First-principles data

At the r²SCAN level, orthorhombic yttrium indium oxide shows a density of 6.466 g/cm³, a mean distance to the nearest neighbour of 2.166 Å, a lattice constant a of 5.808 Å, a lattice constant b of 8.120 Å, a lattice constant c of 5.484 Å and a mean distance from Y to its 8 nearest neighbours of 2.512 Å.
At the GGA-PBEsol level, Na3ClBr2 (P-3m1) shows a lowest optical phonon at the zone centre (negative if imaginary) of 63.21 cm⁻¹, a mean electronic relative permittivity of 2.824, a long-wavelength refractive index (mean over directions) of 1.681 and a birefringence (extraordinary less ordinary index) of -0.005.
At the AK13 level, HfSn3S6Se2 (C2/m) (remark: doubtful) shows a hole mass (harmonic mean over directions) of 1.114 m_e.
At the HLE16 level, Cs2KInBr3Cl (Pm) shows a mean electronic relative permittivity of 2.415 and a long-wavelength refractive index (mean over directions) of 1.554.
At the r²SCAN level, FeNi5Zn2C2 (I4/mmm) shows a density of states within about 0.4 eV of the Fermi level of 0.599 states/eV per atom, a highest zone-centre vibration of the computed cell of 827.0 cm⁻¹ and an energy of mixing from Fe3ZnC and Ni3ZnC in the Pm-3m structure of 30.04 meV/atom.
At the HSE level, HgCd4SSe4 (R3m) shows a density of 5.845 g/cm³, a mean distance to the nearest neighbour of 2.627 Å, a lattice constant a of 4.313 Å, a lattice constant c of 52.82 Å and a mean distance from the Cd site to its 4 nearest neighbours of 2.637 Å.
According to CHGNet 0.3.0 (machine-learned potential), ScAu4 (C2/m) has a volume of 18.3 Å³ per atom.
According to HISS, CrFeCoSn (F-43m) has a calculated band gap of 0.00 eV.